DFT results

4H-SiC, gallium–sulfur defect pair (Ga_Si–S_C), 4H polytype, charge 0, spin 1/2, on the hexagonal site of C and the hexagonal site of Si, about C1 symmetry, nucleus: S with 3 Si at 2.16 to 2.19 Å and 1 Ga at 2.28 Å, part of the defect, 2.19 Å from the atom with the most spin by DD-PBE0 on HSE06 geometries (remark: may not be the lowest state of this charge; the cell is far too small for this state; sensitive to the k-mesh) => ³³S quadrupolar coupling constant C_Q 6.32 MHz, site spin magnetisation (Voronoi-cell integration) 0.025 electrons
gas-phase ligand-exchange reaction SnH3(CH3) + BH3 → SnH4 + BH2CH3 by PBE0-D3(BJ)//ωB97X-D3(BJ) (remark: not checked against measurements) => activation enthalpy ΔH‡ at 298 K for the singlet pathway from isolated reactants 22.4 kJ mol⁻¹
a-InGaZnO (In:Ga:Zn = 10:1:1), O atom (bonded to 2 In and 1 Zn; 3.76 Å from the defect) at an O vacancy (charge 0; the missing O was bonded to 2 In and 1 Ga; nearest metals Ga at 1.5 Å, In at 1.6 Å, In at 2.3 Å, In at 3.2 Å and In at 3.5 Å) by r2SCAN (remark: not checked against measurements; a learned potential made the glass; with the core hole its sign may differ) => initial-state O 1s core-level binding energy shift relative to the O average in the defect-free film -0.59 eV, initial-state O 1s core-level binding energy shift relative to the same atom in the defect-free structure 0.07 eV
rock-salt MgO with 1 Sc on Mg sites and 1 N on O sites in a 16-formula-unit supercell, lowest-energy config. found, stress = 0, SG I4mm, pseudocubic a ≤ b ≤ c by PBEsol (remark: the same calculation in PBEsol on the r2SCAN+rVV10 structure missed its lab check) => optical relative permittivity parallel to a 3.40, clamped-ion permittivity along the b axis 3.40, high-frequency dielectric constant along c 3.52